First-principles data

r2SCAN gives vacant N site near the junction of Si3N4 with the (001) surface of Si (interface 2, depth 4.3 Å into a-Si3N4, 3 silicon neighbors) (remark: one site in one model; the same calculation in HSE06 missed its lab check) an ε(+1/0) − E_VBM, Si of 0.28 eV.